Computed values

Within DFT-PBEsol, polar Pca2₁ Hf₀.₅Zr₀.₅O₂ containing Be on 3.12% of cation sites together with compensating O-site vacancies on 1.56% of O sites ((111) epitaxial film, -2% biaxial strain, alloy modeled by one Zr₁₆Hf₁₅BeO₆₃ SQS) (remark: not checked against measurements) is found to have an a-axis lattice constant of 5.202 Å, a b-axis lattice constant of 4.997 Å and a lattice constant c of 5.033 Å.
wurtzite-type Ga₀.₇₅Sc₀.₂₅N with yttrium substituted on 16.7% of the cation sites (stress-free, Ga₂₈Sc₁₂Y₈N₄₈ SQS supercell, one configuration) was studied in DFT (r2SCAN) (remark: not checked against measurements), where its electromechanical coupling coefficient k_t² equals 15.7 %.
Within r2SCAN+rVV10//rev-vdW-DF2, the reaction CH3CHCH* → CH3CCH* + H* on Si-terminated PtSi(011) (axes b < a < c) (remark: not checked against measurements) is found to have a reaction energy at infinite separation of the adsorbed species of -0.20 eV.
An O atom (bonded to 1 Ga and 2 Zn; 2.95 Å from the defect) at an O vacancy holding one H (charge -1; as H on metal; the missing O was bonded to 2 In, 1 Ga and 1 Zn; nearest metals In at 2.1 Å, Zn at 2.1 Å, Ga at 2.1 Å, In at 2.2 Å and Zn at 3.3 Å) in amorphous oxide with a metal composition of In:Ga:Zn = 2:1:3 was studied in DFT (r2SCAN) (remark: such values missed their lab check; a learned potential made the glass; metals trap two of the electrons, and in HSE06 such forms are almost never as stable as charge +1; includes a lasting rearrangement of the glass), where its ¹⁷O NMR quadrupolar coupling parameter C_Q equals 2.34 MHz and its EFG asymmetry parameter η equals 0.45.
Within PBEsol on r2SCAN+rVV10 geometries, a free-standing (101) film of 12 cation layers cut from polar orthorhombic (Pca21) Hf0.5Zr0.5O2 (polar axis c, Hf and Zr in alternate planes, with 3 H2O taken up on each face and 1 × (H⁺ taken off on the positive face and H⁺ added on the negative face) per 37 Å² cell) (remark: not checked against measurements; some molecules are loosely bound and turn easily; sensitive to the arrangement of H) is found to have a vacuum-level shift on going from the negatively to the positively polarised face of -0.23 eV.
N replacing O next to a Zn antisite on the Ga site in monoclinic indium gallium zinc oxide (P2/m) (Ga and Zn ordered in rows, charge +1, spin 1/2, on the O site with 2 Ga and 2 Zn at a mean 1.99 Å, about Cs symmetry, nucleus: Zn with 4 O at 1.91 to 2.01 Å, part of the defect, 3.16 Å from the atom with the most spin) was studied in hybrid DFT (HSE06) (remark: this charge is never the stable one; the isotropic part lacks core polarization), where its ⁶⁷Zn Fermi contact parameter a equals -0.27 MHz and its ⁶⁷Zn anisotropic hyperfine constant b (A∥ = a + 2b) equals 0.10 MHz.
Within r2SCAN+rVV10, the reaction C2H5O* → C2H4O + H* at a full inhibitor layer of ethanol (bound by EtOH → C2H5O* + ½ H2; 5.7 per nm²) on Ru (0001), bare (in-plane cell area 1.57 nm²) is found to have a C–H separation at the saddle point for the bond that breaks of 1.56 Å, a smallest of the 3 scissile oxygen–ruthenium bond distances at the transition state of 2.11 Å, a longest oxygen–ruthenium distance in the transition state among the 3 such bonds broken in the reaction of 2.78 Å, a lower bound for the imaginary normal-mode frequency of the first-order saddle point of 805 1/cm and a ΔE_ZPE‡ of -0.18 eV.
Within PW6B95-D3(BJ)//ωB97X-D3(BJ), gas-phase CH₃CH₂I activation by Ru(CO)₃ through oxidative addition to yield Ru(C₂H₅)I(CO)₃ (remark: the same calculation in ωB97M-V missed its lab check on transition metals' reaction enthalpies) is found to have a reaction enthalpy ΔHr (298 K) of -210.2 kJ mol⁻¹.
a single Au adatom at an A step (with a square microfacet) of Co(0001) was studied in transition-state theory on r2SCAN+rVV10 with RPBE's prefactor (remark: this method missed its lab check on barriers; the prefactor is assumed, and may be tenfold off), where its single-path rate of adatom descent at the step via atomic exchange at 25 °C equals 1.8e+07 s⁻¹, its single-path rate of adatom descent at the step via atomic exchange at 100 °C equals 1.6e+08 s⁻¹, its single-path rate of adatom descent at the step via atomic exchange at 250 °C equals 1.9e+09 s⁻¹ and its single-path rate of adatom descent at the step via atomic exchange at 400 °C equals 7.5e+09 s⁻¹.
a pseudomorphic V overlayer on Mo(100) (3-monolayer film) was studied in r2SCAN+rVV10 (remark: the slab's magnetism may be an artefact), where its work function, φ equals 3.85 eV, its shortest distance between the first layer and substrate Mo atoms equals 2.68 Å, its net atomic charge from Bader analysis, per first-layer atom equals 0.48 e, its abs(ms) per atom in the topmost layer, Hirshfeld partitioning equals 1.43 Bohr magnetons and its d-band center (εd) of the topmost layer relative to EF equals 0.80 eV.
a 4-layer stack of InSe in AbbA CaaC AbbA BaaB stacking (stacking sequence read from the bottom up, capital letters denote anions) was studied in r2SCAN+rVV10 (remark: not checked against measurements), where its fraction of the CBM state localized on layer 1 from the bottom equals 20 %, its fraction of the CBM state localized on layer 2 from the bottom equals 29 %, its fraction of the CBM state localized on layer 3 from the bottom equals 31 % and its fraction of the CBM state localized on layer 4 from the bottom equals 20 %.
The reaction BH3(g) + H* → BH2* + H2(g) (exchange with a surface group; the two bonds swap partners) at a surface Si atom on Si₀.₅Ge₀.₅(001) 2×1, H-covered, strained to Si, −2.0% (in-plane supercell area 2.36 nm²) was studied in ωB97M-V//r2SCAN+rVV10 (remark: not checked against measurements; one random arrangement of the alloy), where its adsorption energy of the reactant before it reacts (negative values mean binding) equals -0.62 eV.
C₂H₅-covered Al-terminated Al₃Ti(110) (slab cell with a surface area of 1.4 nm²) was studied in RPBE//rev-vdW-DF2 (remark: not checked against measurements; the surface itself rearranges; may be far too high, as forms that rebuild the surface were set aside), where its E_f per adsorbate at 8.6 nm⁻² (average, referenced to CH₄(g) and H₂(g)) equals 2.49 eV.
Within ωB97M-V//ωB97X-D3(BJ), the breakup of the free diatomic anion SbS⁻ into Sb⁻ and a neutral sulfur atom (remark: not checked against measurements) is found to have a dissociation energy at 0 K of 4.30 eV.
Within hybrid DFT (HSE06), C replacing Si in orthorhombic disilicon dinitride oxide (Cmc2₁) (remark: the host's gap may be too narrow) is found to have an E(0/2-) - E_VBM of 5.21 eV and an E_CBM - E(0/2-) of 1.39 eV.
Within DFT (r2SCAN), W interstitial in a-Ti₄₇N₃₃O₂₀ (initially placed in the largest voids and relaxed, averaged over sites) (remark: not checked against measurements; a learned potential made the glass) is found to have a formation energy with μ_W = E(bulk W) of 2.53 eV.
A Ga atom (bonded to 3 O at 1.88 to 1.94 Å and 1 N at 1.90 Å; bonded to the added N; at the interface) at an O vacancy with 2 N in place of 2 O beside it (charge 0; 1.1 Å into the amorphous InGaZn4O7 from the interface) in a stack of amorphous HfO2 on amorphous InGaZn4O7 was studied in PBEsol ΔSCF on HSE06 geometries (remark: atoms' shifts narrowly missed their lab check; one small model of the interface; includes a wider rearrangement of the stack), where its Ga 2p CLS vs. the same atom with the defect absent equals -0.34 eV, its initial-state Ga 2p binding energy shift relative to the same atom in the defect-free structure equals -0.09 eV and its final-state contribution to the Ga 2p core-level shift relative to the same atom without the defect equals -0.25 eV.
Within optB88-vdW//rev-vdW-DF2, CH₃N(CH₂)CH₂CH₂N(CH₃)CH₃/CoSi(100) with mixed Co/Si termination (remark: the same calculation in rev-vdW-DF2 missed its lab check) is found to have an energy of formation from CH₄(g), NH₃(g) and H₂(g) of 4.10 eV.
Within rev-vdW-DF2, dissociation of adsorbed CH₃OH into adsorbed CH₂OH and an adsorbed H atom on Al-terminated γ-TiAl(110) is found to have a TS C···H distance (bond cleavage) of 1.54 Å, an imaginary frequency of the transition state (magnitude, rigid slab) of 1340 1/cm, a net QTAIM charge on the adsorbate in the transition state of -0.86 e and a ΔE_ZPE‡ for the forward reaction of -0.19 eV.
An N atom (in C6H18HfN3; bonded to 2 C and Hf) of the adsorbed product of the step Hf(NMe2)4 → Hf(NMe2)3* + NMe2* on bare Rh(111) (coverage 1.01 per nm²) was studied in PBEsol ΔSCF on r2SCAN+rVV10 geometries (remark: its lab check passed, but had no case like this; the product may have lower forms; the hole is probably overscreened in this small cell), where its N 1s binding energy (referenced to the Fermi level, calibrated to one measured line) equals 398.09 eV.
the gas-phase dissociative ionization e⁻ + AlH2(OiPr) → AlH(OiPr)⁺ + H + 2 e⁻ was studied in B2GP-PLYP-D3(BJ)//ωB97X-D3(BJ) (remark: not checked against measurements), where its 0 K thermochemical threshold energy equals 10.13 eV.
Lu/Ta co-doped tetragonal ZrO₂ (P42/nmc) with 6.25% Lu and 6.25% Ta on the cation sites (stress-free, Zr₂₈Lu₂Ta₂O₆₄ SQS supercell, one configuration) was studied in DFT (r2SCAN) (remark: the same calculation in r2SCAN+rVV10 missed its lab check), where its energy relative to the polar orthorhombic Pca2_1 phase equals 26.3 meV per formula unit.
Within rev-vdW-DF2, the δ-Ni₂Si(100) slab in which one Si atom 3.1 Å below the Ni-terminated surface is replaced by Ge (lattice constants ordered b < a < c) (remark: this method missed its lab check on pure metals; the clean slab may be magnetic) is found to have a formation energy of substitutional Ge on the Si site (referenced to the elemental solids) of 0.75 eV.
gaseous SnMe3(iPr)⁺ (doublet, cation of: isopropyltrimethyltin) was studied in ωB97X-D3(BJ), where its shortest Sn–C bond length (central atom to ligand) equals 2.107 Å, its maximum Sn–C distance (central atom to ligand) equals 2.483 Å, its smallest carbon–tin–carbon angle equals 98 deg and its largest angle subtended at Sn by two C atoms equals 118 deg.
An In atom (bonded to 6 O and 1 H; to 6 O without the defect; 2.00 Å from the defect) at interstitial H (charge -1; as H on metal; nearest metals In at 1.8 Å, In at 2.0 Å, Ga at 2.8 Å, In at 3.0 Å and Ga at 3.1 Å) in indium gallium oxide (amorphous, 3 In per 1 Ga) was studied in DFT (r2SCAN) (remark: such values missed their lab check, which had only other elements; a learned potential made the glass; usually not the lowest form at this charge), where its quadrupole coupling constant C_Q of ¹¹⁵In equals -249 MHz and its EFG asymmetry parameter η equals 0.46.
A surface Mo atom (bonded to O and 10 Mo, and to Cl of the adsorbate; 1.1 Å below the adsorbate-free surface's top heavy atom; one of 2 alike) beside reacted SiHCl3 (split into Cl2HSi (on O) and Cl (on Mo)) on Mo(110)-(2×1) with 0.5 ML of O in threefold hollow sites (adsorption density 0.89 nm⁻²) was studied in RPBE ΔSCF on r2SCAN+rVV10 geometries (remark: its lab check passed, but had no case like this; other products may be lower), where its Mo 3d5/2 binding energy (referenced to the Fermi level, calibrated to one measured line) equals 228.06 eV and its binding energy offset of the molybdenum 3d5/2 photoemission peak from the substrate's own peak equals 0.16 eV.
Within rev-vdW-DF2//r2SCAN+rVV10, (cyclopentadienyl)tris(dimethylamido)hafnium adsorbed on a full inhibitor layer of isopropanol (bound by iPrOH + OH* → C3H7O* + H2O; 5.0 per nm²) on OH-terminated amorphous HfO₂ (6.7 OH nm⁻²) (in-plane cell area 1.19 nm²) (remark: not checked against measurements; one patch of a glass that a learned potential made) is found to have a molecular adsorption energy (negative if bound) of -0.69 eV.
Within DFT (LDA), Ce-alloyed polar Pca2₁ ZrO₂ with Ce on 6.25% of cation sites (uniform switching with polar-spacer interchange, (001) film, ε_biax = -1%, one quasirandom Zr₃₀Ce₂O₆₄ cell) (remark: the same calculation in r2SCAN+rVV10 missed its lab check; real films switch at far lower fields) is found to have an intrinsic coercive field from the maximum slope of the switching path, forward of 7.8 MV/cm and an intrinsic Ec from the steepest slope of the path (backward) of 7.8 MV/cm.
The nearest metal to an H on metal at an O vacancy holding one H (charge +1) in amorphous In-Zn oxide (In:Zn = 1:1) was studied in r2SCAN ΔSCF (remark: not checked against measurements; a learned potential made the glass; without the cell's charged background, about 0.2 eV higher per unit of positive charge; some sites include a lasting rearrangement of the glass), where its In 3d binding energy minus its mean value in the defect-free film (averaged over 6 In sites) equals 0.17 eV, its ΔEB(In 3d) relative to the In average in the defect-free film (minimum of 6 In sites) equals -0.10 eV, its highest indium 3d binding-energy shift among the 6 sites occupied by indium, with that element's mean in the defect-free film taken as zero equals 0.64 eV, its Zn 2p binding energy minus its mean value in the defect-free film (averaged over 6 Zn sites) equals 0.28 eV, its ΔEB(Zn 2p) relative to the Zn average in the defect-free film (minimum of 6 Zn sites) equals 0.10 eV and its highest zinc 2p binding-energy shift among the 6 sites occupied by zinc, with that element's mean in the defect-free film taken as zero equals 0.46 eV.
Within r2SCAN-D4//ωB97X-D3(BJ), the gas-phase dissociative ionization e⁻ + SiF(OMe)2 → Si(OMe)2⁺ + F + 2 e⁻ (remark: not checked against measurements) is found to have a 0 K thermochemical threshold energy of 13.05 eV.
CrB-type YGe (structure optimized with r2SCAN, axes chosen so that b > a > c) was studied in LAK, where its Sharvin conductance per unit area through the (111) plane equals 0.495 ×10¹⁵ S/m².
Within HSE06 on r2SCAN geometries, an In atom (neighbours O at 2.08, 2.10, 2.14, 2.16 and 2.25 Å; nearest metal In at 3.16 Å; 2.79 Å from the defect) at interstitial H (charge +1; as a hydroxyl; nearest metals Zn at 2.4 Å, In at 2.8 Å, Zn at 2.8 Å, Zn at 2.8 Å and In at 2.9 Å) in indium zinc oxide (amorphous, 1 In per 5 Zn) (remark: such values missed their lab check, which had only other elements; a learned potential made the glass; includes a lasting rearrangement of the glass) is found to have a quadrupole coupling constant C_Q of ¹¹⁵In of -236 MHz and an EFG asymmetry parameter η of 0.30.